Calculated properties

Task: estimate the r2SCAN result for orthorhombic ThOs2B2 [Fddd].
Answer: calculated density 13.89 g/cm3, E_compound − E_competing phases -92 meV/atom, atomization energy per atom 7.49 eV/atom and density of states at the Fermi energy 0.27 per eV per atom

Q: What does r²SCAN+rVV10 give for cubic In32P31I [P-43m]?
A: The formation energy from the elements is -0.31 eV/atom.

Task: estimate the r²SCAN+rVV10 result for a (100) slab of orthorhombic Mg6Sb2Te3 [Imm2].
Answer: E_surf 0.43 J m⁻²

Task: estimate the r2SCAN result for Zr6Sn2C5 [P-3m1].
Answer: formation energy from the elements -0.88 eV/atom

Task: estimate the RPBE result for rhombohedral CuGeSbTe [R3m] (pH: 0) (remark: relaxed again to a volume 9% larger than its try's).
Answer: RPBE hydrogen adsorption potential -0.82 V and electrosorption valency of H (RPBE) 0.80

Q: What does r²SCAN+rVV10, for its lowest face give for monoclinic PrC12Br2 [C2/m]?
A: The surface energy is 0.13 J m⁻² and the work function is 3.82 eV.

Task: estimate the HSE06 result for orthorhombic Ac2Se3 [Pnma].
Answer: theoretical electronic band gap 1.72 eV

Task: estimate the DD-r²SCANH with spin-orbit coupling result for hexagonal Zn3ScN3 [P63/mmc].
Answer: theoretical electronic band gap 1.88 eV